Simulation summary

Within r2SCAN meta-GGA, a magnesium interstitial defect in zinc-blende ZnS is found to have a Mg–S nearest-neighbour bond length for charge +2 of 2.34 Å.